formula & space group & system & theory & remark & result \\
\hline
Ag₂Lu & No. 139 & relaxed using the r2SCAN functional & GGA-PBEsol & - & (ρ₀λ)_a, constant mean free path 15.3 ×10⁻¹⁶ Ω m²; product of bulk resistivity and electron mean free path for current along c, with constant mean free path 16.9 ×10⁻¹⁶ Ω m²; resistivity times electron mean free path (same λ for all states, from the directional mean of the conductivity) 15.8 ×10⁻¹⁶ Ω m² \\
amorphous InZnO_x (In/Zn = 1/2) & - & O atom (bonded to 1 In and 3 Zn at 1.91 to 2.18 Å) (the higher in coupling of 2 such), melt-quench model no. 1, without defects & r²SCAN & such values missed their lab check; a learned potential made the glass & ¹⁷O quadrupolar coupling constant C_Q 4.08 MHz; electric-field-gradient (EFG) asymmetry η 0.10 \\
free-standing (01-11) film of 6 cation layers cut from hexagonal (P-3m1) La2O3 & - & indexing cell 3.9 × 3.9 × 6.1 Å, surface cell 2×1, HF coverage per face: 5 per 55 Å² & one-shot HSE06 on r²SCAN+rVV10 orbitals and geometries & not checked against measurements; sensitive to the arrangement of H; the k-mesh can miss a band edge & electron affinity from the bulk CBM, averaged over both surfaces 1.23 eV \\
*CH₃C(CH)CHC(CH₂)CH₂ → *CH₃C(C)CHC(CH₂)CH₂ + *H over Ru(10-15) & - & - & harmonic transition-state theory on rev-vdW-DF2 & this method missed its lab check on barriers & log10 kf(200 °C) in s⁻¹ 12.8; log10 kf(300 °C) in s⁻¹ 12.9; log10 kf(400 °C) in s⁻¹ 13.0; log10 of the site-normalized backward rate constant in s⁻¹ at unit coverages, 300 °C 5.8 \\
the gas-phase reaction YFCl2 → YCl2 + F & - & - & a collision-limit estimate on ωB97M-V//PBE0-D3(BJ) & not checked against measurements & common logarithm of an upper bound on the high-pressure-limit rate constant in s⁻¹ at 200 °C -56.6; common logarithm of an upper bound on the high-pressure-limit rate constant in s⁻¹ at 300 °C -43.8; common logarithm of an upper bound on the high-pressure-limit rate constant in s⁻¹ at 400 °C -34.8 \\
hexafluoroacetylacetone (enol) adsorbed on TiN(111), with a full layer of NH in the places of the next N & - & molecular adsorption, coverage 1.08 nm⁻² & r²SCAN+rVV10 & not checked against measurements; an idealized termination; a bond of the surface opens & E_slab+ads − E_slab − E_ads,free -1.05 eV \\
AlN(10-10), with one OH on each top Al and one H on each top N, after adsorbing 4.3 HCl per nm² & - & periodic surface cell, 0.93 nm² in area & r²SCAN+rVV10 & a rebuilt layer, which a real surface needn't reach; the starting surface has a lower form & mean Bader charge before modification of surface N bonded to 1 H of the added atoms -2.40 e; avg. Bader partial charge, surface N carrying 1 added H, after modification -2.00 e; ⟨d(N–Al)⟩ of the intact back bonds before modification for surface N bonded to 1 of the added H atoms 1.883 angstrom; mean N–Al back-bond length after modification, intact back bonds of surface N bonded to 1 added H 1.888 angstrom \\
the reaction Ta((CH3)3CN)(N(CH3)2)(NH2)* → Ta((CH3)3CN)(N(CH3)2)* + NH2* on N-terminated ε-TaN(10-11) & - & - & harmonic transition-state theory on r²SCAN+rVV10//rev-vdW-DF2 & the same calculation in rev-vdW-DF2 missed its lab check on barriers & log10 kf(200 °C) in s⁻¹ 2.2; log10 kf(300 °C) in s⁻¹ 4.1; log10 kf(400 °C) in s⁻¹ 5.5; log10 of the site-normalized backward rate constant in s⁻¹ at unit coverages, 300 °C 2.4 \\
O-site N dopant in amorphous InGaZnO (In/Ga/Zn = 4/2/3) & - & at the oxygen site whose three bonds to indium measured 2.05, 2.10 and 2.11 Å before defect formation & r²SCAN & a learned potential made the glass; not checked against measurements, and a related check on crystals missed; a single hole may be bound too weakly; one site in one model & trap depth Ec − Et (+1/0) 0.95 eV; trap depth Ec − Et (0/-1) -0.06 eV; trap level Et − Ev (+1/0) 0.30 eV; trap level Et − Ev (0/-1) 1.31 eV \\
amorphous In-Ga oxide (In:Ga = 3:1) & - & O atom (bonded to 2 In and 1 Ga; 3.05 Å from the defect) at an O vacancy holding two H (charge +2; as one H on metal and a hydroxyl; the missing O was bonded to 1 In and 2 Ga; nearest metals Ga at 1.7 Å, Ga at 2.2 Å, In at 2.4 Å, In at 3.2 Å and Ga at 3.4 Å) & HSE06 on r²SCAN geometries & such values missed their lab check; a learned potential made the glass; includes a lasting rearrangement of the glass & ¹⁷O quadrupolar coupling constant C_Q 4.81 MHz \\
transition state for gas-phase oxidative addition of H₂ to IrCl₃ to give IrH₂Cl₃ & - & step 2 of 2 on the singlet surface & ωB97X-D3(BJ) & - & imaginary-mode wavenumber (magnitude) 373 cm⁻¹; Hirshfeld group charge Q of the atoms originating from the first reactant -0.10 e \\
reaction of [Hf(OH)₄(H₂O)₂] with C₆H₆O₂ in water to give [Hf(C₆H₄O₂)(OH)₂(H₂O)₂] and 2 H₂O & - & ligand, in any protonation state: catecholate & ωB97M-V/C-PCM//B3LYP-D4 with no outer waters & not checked against measurements, and ωB97M-V/SMD's mean absolute error on binding constants is 8.1 log units & log K at 25 °C 4.7 \\
In-Ga-Zn oxide (amorphous, 2:2:1 metal atomic ratio) & - & O atom (bonded to 3 Ga; 3.92 Å from the defect) at interstitial H (charge +1; as a hydroxyl; nearest metals Ga at 2.3 Å, Zn at 2.5 Å, Zn at 2.9 Å, In at 3.0 Å and In at 3.1 Å) & HSE06 on r²SCAN geometries & such values missed their lab check; a learned potential made the glass & ¹⁷O quadrupolar coupling constant C_Q 5.00 MHz \\
(3-aminopropyl)triethoxysilane adsorbed on bare Mo(110) & - & coverage 0.65 per nm², intact & vdW-DF2 & the same calculation in r2SCAN+rVV10 missed its lab check & E_slab+ads − E_slab − E_ads,free -1.58 eV \\
amorphous Ga-Zn oxide (Ga:Zn = 1:2) & - & O atom (bonded to 2 Ga and 1 Zn; 2.38 Å from the defect) at an O vacancy (charge +2; the missing O was bonded to 4 Zn; nearest metals Zn at 2.2 Å, Zn at 2.6 Å, Zn at 3.0 Å, Ga at 3.1 Å and Zn at 3.2 Å) & HSE06 on r²SCAN geometries & such values missed their lab check; a learned potential made the glass & ¹⁷O quadrupolar coupling constant C_Q 4.28 MHz \\
amorphous InGaZnO₄ & - & Zn atom (bonded to 4 O; to 5 O without the defect; 2.49 Å from the defect) at an O vacancy holding one H (charge +1; as H on metal; the missing O was bonded to 2 In and 2 Zn; nearest metals Zn at 1.9 Å, In at 2.0 Å, In at 2.4 Å, Zn at 2.5 Å and Zn at 3.8 Å) & LAK on r²SCAN geometries & such values missed their lab check; a learned potential made the glass & C_Q(⁶⁷Zn) -33.3 MHz \\
gas-phase InFI fragmenting into InF and atomic iodine & - & - & r²SCAN-D4//ωB97X-D3(BJ) & not checked against measurements & BDE at 0 K 0.94 eV \\
substitutional C at the Ti site 3.8 Å below the Si/Ti-terminated Ti₅Si₃(0001) surface & - & C displaced from the lattice site after relaxation & RPBE on rescaled rev-vdW-DF2 geometries & the same calculation in rev-vdW-DF2 missed its lab check on pure metals & substitution energy of C for Ti (C referenced to gas-phase CH₄ minus 2 H₂, Ti to solid Ti) 5.45 eV \\
In-Ga-Zn oxide (amorphous, 2:1:1 metal atomic ratio) & - & O atom (bonded to 2 Ga and 2 Zn; 3.32 Å from the defect) at interstitial H (charge -1; as H on metal; nearest metals Ga at 1.7 Å, Ga at 1.7 Å, Ga at 2.8 Å, Ga at 3.1 Å and Zn at 3.3 Å) & r²SCAN & not checked against measurements; a learned potential made the glass; usually not the lowest form at this charge; without the cell's charged background, about 0.2 eV higher per unit of positive charge; with the core hole its sign may differ & O 1s BE shift (initial state only) vs. mean O BE of the defect-free film 0.57 eV; O 1s binding energy shift in the initial-state approximation, relative to the same atom without the defect 0.08 eV \\
pre-reaction adduct of WCl₅ with the CH₂SiH₂CH₂SiH₂ ring en route to W(CH₂SiH₂CH₂SiH₂Cl)Cl₄ in the gas phase & - & doublet; second reactant: a molecular model of a carbosilane ring of two Si; surface modeled: a low-k organosilicate & ωB97X-D3(BJ) & - & sum of atomic spin populations over the first reactant 0.99 \\
O_N at the 180° (10-10) domain wall in wurtzite AlN & - & IDB*-type inversion domain wall (zigzag), defect in the +1 charge state, areal defect density 1/185 Å⁻², flat-wall migration & r²SCAN+rVV10 & not checked against measurements & barrier to domain-wall motion in the defect-free reference, same wall area 6.034 eV \\
In-Ga-Zn oxide (amorphous, 5:1:3 metal atomic ratio) & - & Zn atom (bonded to 4 O; 2.45 Å from the defect) at interstitial H (charge -1; as a hydroxyl; nearest metals Zn at 2.4 Å, Zn at 2.5 Å, In at 2.5 Å, In at 2.9 Å and In at 3.3 Å) & LAK on r²SCAN geometries & such values missed their lab check; a learned potential made the glass; it may ionize in a larger cell; metals trap two of the electrons, and in HSE06 such forms are almost never as stable as charge +1; includes a lasting rearrangement of the glass & C_Q(⁶⁷Zn) 18.4 MHz \\
Ge-doped tetragonal Hf₀.₅Zr₀.₅O₂ (P42/nmc) with 3.12% of the cation sites substituted & - & cell and ions relaxed to zero stress, single Zr₁₆Hf₁₅GeO₆₄ SQS cell & r²SCAN+rVV10 & - & mean Bader charge on Ge atoms 2.49 e; mean Bader charge on Hf atoms 2.74 e; mean Bader charge on Zr atoms 2.70 e; mean Bader charge on O atoms -1.36 e \\
Si(110) with H termination away from the reaction site & - & reaction H2Se(g) → SeH* + H* (dissociative adsorption) at two bonded surface atoms (bare Si and bare Si), slab model with a 1.25 nm² lateral cell & r²SCAN+rVV10 & not checked against measurements & adsorption energy of the reactant before it reacts (negative values mean binding) -0.85 eV; E(product) − E(separated reactants) -2.89 eV \\